Calculated properties

At the PBEsol level, AgAuS (space group Cmcm) shows a hole mass (harmonic mean over directions) of 0.120 m_e, a shear modulus (Hill average) of 13.19 GPa, a Young's modulus (Hill average) of 35.60 GPa, a Poisson's ratio (Hill average) of 0.349 and a longitudinal speed of sound in a polycrystal of 2.465 km/s. At the PW91 level, a sheet of InGaS2 (on the lattice of InGaSe2) (remark: doubtful) shows a hole mass (harmonic mean over directions) of 2.364 m_e. At the rev-vdW-DF2 level, Ge8SSe4Te3 (space group Pm) shows a hole mass (harmonic mean over directions) of 0.318 m_e. At the optB88-vdW level, Mg4PbSiO8 (space group F-43m) (remark: doubtful) shows a hole mass (harmonic mean over directions) of 3.760 m_e.